[r²SCAN] CrB-type HfAl (Cmcm): Δa/a0 in percent at a ΔV/V0 of 1% = 0.37, per cent change in b-axis length for a unit-cell volume change of 1 per cent = 0.33, percent expansion of the c axis for 1% volume expansion = 0.30
[r²SCAN] tetragonal CeAu2Al2 (P4/nmm, tetragonal): Δa/a0 in percent at a ΔV/V0 of 1% = 0.36, percent expansion of the c axis for 1% volume expansion = 0.27
[r²SCAN] monoclinic Ca4YO(BO3)3 (Cm, monoclinic): Δa/a0 in percent at a ΔV/V0 of 1% = 0.31, per cent change in b-axis length for a unit-cell volume change of 1 per cent = 0.33, percent expansion of the c axis for 1% volume expansion = 0.37
[r²SCAN] Hf2(CN2)N2 (P-3m1): Δa/a0 in percent at a ΔV/V0 of 1% = 0.37, percent expansion of the c axis for 1% volume expansion = 0.26
[r2SCAN+rVV10] hexagonal CaCuBi (P6_3/mmc, hexagonal): Δa/a0 in percent at a ΔV/V0 of 1% = 0.18, percent expansion of the c axis for 1% volume expansion = 0.63
[r²SCAN] orthorhombic SrSi6N8 (Imm2, orthorhombic): Δa/a0 in percent at a ΔV/V0 of 1% = 0.40, per cent change in b-axis length for a unit-cell volume change of 1 per cent = 0.31, percent expansion of the c axis for 1% volume expansion = 0.29
[r²SCAN] tetragonal RhSn2 (I4/mcm, tetragonal): Δa/a0 in percent at a ΔV/V0 of 1% = 0.31, percent expansion of the c axis for 1% volume expansion = 0.38
[r²SCAN] tetragonal BaAl4Sb2O12 (I4/m, tetragonal): Δa/a0 in percent at a ΔV/V0 of 1% = 0.38, percent expansion of the c axis for 1% volume expansion = 0.23